## Cl⁻ formation from gaseous SiCl(NH₂) by electron-induced ion-pair dissociation, leaving Si(NH₂)⁺
r2SCAN-D4//ωB97X-D3(BJ) results
remark: not checked against measurements
E_th (thermochemical, 0 K): 7.93 eV

## gas-phase dissociative electron attachment e⁻ + InH2(NHMe) → InH(NHMe) + H⁻
r2SCAN-D4//ωB97X-D3(BJ) results
remark: not checked against measurements
E_th (thermochemical, 0 K): 2.26 eV

## the gas-phase dissociative ionization e⁻ + TiH2Cl2 → TiHCl2 + H⁺ + 2 e⁻
CCSD(T)//ωB97X-D3(BJ) results
remark: not checked against measurements; some of this molecule's thresholds have a large triples correction
E_th (thermochemical, 0 K): 15.93 eV

## gas-phase dissociative ionization e⁻ + WO2(OMe)2 → WO2(OMe)⁺ + OCH3 + 2 e⁻
r2SCAN-D4//ωB97X-D3(BJ) results
remark: not checked against measurements
E_th (thermochemical, 0 K): 13.18 eV

## H⁻ formation from gaseous RhH(CO)₂ by electron-induced ion-pair dissociation, leaving Rh(CO)₂⁺
PBE0-D3(BJ)//ωB97X-D3(BJ) results
remark: not checked against measurements; a ground state's spin is unsure
E_th (thermochemical, 0 K): 10.06 eV

## the gas-phase dissociative ionization e⁻ + Ru(CO)3(tBu-dad) → Ru(CO)3 + tBu-dad⁺ + 2 e⁻, tBu-dad: 1,4-di-tert-butyl-1,4-diazabutadiene
r2SCAN-D4//ωB97X-D3(BJ) results
remark: not checked against measurements
E_th (thermochemical, 0 K): 10.97 eV

## gas-phase dissociative ionization e⁻ + AlEt2Cl → AlEtCl + C2H5⁺ + 2 e⁻
PBE0-D3(BJ)//ωB97X-D3(BJ) results
remark: not checked against measurements
E_th (thermochemical, 0 K): 11.25 eV

## dissociative electron ionisation of an isolated TaClBr₄ molecule giving neutral TaBr₄, Cl⁺ and 2 outgoing electrons
r2SCAN-D4//ωB97X-D3(BJ) results
remark: not checked against measurements
E_th (thermochemical, 0 K): 16.70 eV

## gas-phase ion-pair formation e⁻ + Ru(CO)(NH3) → Ru(NH3)⁻ (as loosely held pieces) + CO⁺ + e⁻
ωB97M-V//ωB97X-D3(BJ) results
remark: not checked against measurements
E_th (thermochemical, 0 K): 16.12 eV

## the gas-phase dissociative ionization e⁻ + Pt(C2H4)(CO)2 → Pt(CO)2⁺ + C2H4 + 2 e⁻
PBE0-D3(BJ)//ωB97X-D3(BJ) results
remark: not checked against measurements
E_th (thermochemical, 0 K): 10.23 eV

## gas-phase dissociative electron attachment e⁻ + ZnMe(OPh) → ZnMe⁻ + OPh
B2GP-PLYP-D3(BJ)//ωB97X-D3(BJ) results
remark: not checked against measurements; spin-contaminated
E_th (thermochemical, 0 K): 2.62 eV

## dissociative electron attachment to gas-phase TaF₂(NH₂) yielding F⁻ and TaF(NH₂)
PBE0-D3(BJ)//ωB97X-D3(BJ) results
remark: not checked against measurements; a ground state's spin is unsure
E_th (thermochemical, 0 K): 3.20 eV